First-principles data

crystal & system & functional & remark & result \\
\hline
a-Al2O3 (7.2 OH/nm²) & C atom (bonded to 4 C) of intact adsorbed tBuCOOH, adsorbate coverage of 0.90 per nm² & r2SCAN+rVV10 & one small patch, and a learned potential made the glass; the surface is metastable, as it has a lower form & d_min(C–C) 1.51 Å; maximum C–C bond length 1.54 Å; height z (z = 0 at the top heavy atom of the adsorbate-free surface) 2.0 Å \\
pristine RuAl(110) & C atom (in C8H12Pt; bonded to 3 C) of reacted Pt(MeCp)Me3 (split into C8H12Pt (on Al and Ru), CH3 (on Al and Ru) and H (on Ru)), adsorbate coverage of 1.00 per nm² & r2SCAN+rVV10 & other products may be lower & d_min(C–C) 1.37 Å; maximum C–C bond length 1.48 Å; height z (z = 0 at the top heavy atom of the adsorbate-free surface) 2.8 Å \\
(2×1)-reconstructed Si(100) surface with each dimer atom capped by one H & C atom (in C4F5; bonded to 2 C and F) of reacted hexafluorobutadiene (split into C4F5 (on Si) and F (on Si)), adsorbate coverage of 0.85 per nm² & r2SCAN+rVV10 & other products may be lower & d_min(C–C) 1.33 Å; maximum C–C bond length 1.45 Å; length of the C–F bond 1.36 Å; height z (z = 0 at the top heavy atom of the adsorbate-free surface) 2.6 Å \\
clean W(110) surface & C atom (bonded to 3 C and Ru; one of 2 alike) of intact adsorbed tricarbonyl(2,3-dimethylbutadiene)ruthenium, adsorbate coverage of 0.88 per nm² & r2SCAN+rVV10 & at best metastable, as a reacted form is lower & d_min(C–C) 1.42 Å; maximum C–C bond length 1.50 Å; length of the C–Ru bond 2.22 Å; height z (z = 0 at the top heavy atom of the adsorbate-free surface) 4.3 Å \\
bare amorphous InGaZnO4 & C atom (bonded to 2 C and 2 Co) of intact adsorbed dicobalt hexacarbonyl tert-butylacetylene, coverage 0.86 per nm² & r2SCAN+rVV10 & one small patch, and a learned potential made the glass & d_min(C–C) 1.34 Å; maximum C–C bond length 1.50 Å; shortest C–Co bond length 1.97 Å; maximum bond distance r_max(C–Co) 1.99 Å; height z (z = 0 at the top heavy atom of the adsorbate-free surface) 2.0 Å \\
hydroxylated m-HfO2(-111) with terminal and bridging OH coverages of 2.3 and 2.3 nm⁻² & C atom (in C5H9O2; bonded to 4 C) of reacted tBuCOOH (split into C5H9O2 (on Hf) and H (on O)), adsorbate coverage of 0.76 per nm² & r2SCAN+rVV10 & other products may be lower & d_min(C–C) 1.52 Å; maximum C–C bond length 1.54 Å; height z (z = 0 at the top heavy atom of the adsorbate-free surface) 2.2 Å \\